First-principles data

non-crystalline SiO2 with 4.1 surface OH groups per square nanometer, reaction pyrrole → NC4H4* + H* (by N-H scission, opening one of the surface's Si-O bonds), 1.45 nm² of surface per supercell | HSE06-D3(BJ)//r2SCAN+rVV10 (remark: r2SCAN+rVV10 missed its lab check on barriers; one patch of a glass that a learned potential made; the adsorbed and transition states count from slightly different forms of the surface; the slab has a lower form) | transition-state energy relative to the adsorbed state: 2.28 eV